compound & space group & case & method & remark & result \\
\hline
amorphous In$_{2}$O$_{3}$ & - & O atom (bonded to 3 In; 3.95 Å from the defect) at an O vacancy (charge +2; the missing O was bonded to 4 In; nearest metals In at 2.4 Å, In at 2.4 Å, In at 2.4 Å, In at 2.5 Å and In at 3.1 Å) & LAK on r2SCAN geometries & such values missed their lab check; a learned potential made the glass & ¹⁷O quadrupole coupling C_Q (eQV_zz/h) 4.11 MHz \\
alpha-Al2O3 & R-3c & Ca on Al's site next to F on O's site, charge +2, spin 1, about C1 symmetry, nucleus: O with 4 Al at 1.88 to 2.13 Å and 1 O at 2.14 Å, 7.11 Å from the atom with the most spin & r2SCAN on HSE06 geometries & in a test radical the isotropic part was over 25% off the all-electron value & ¹⁷O hyperfine coupling (A$_{xx}$ + A$_{yy}$ + A$_{zz}$)/3 -37.5 MHz; axial component of the ¹⁷O hyperfine tensor, (A∥ − A$_{iso}$)/2 -35.8 MHz \\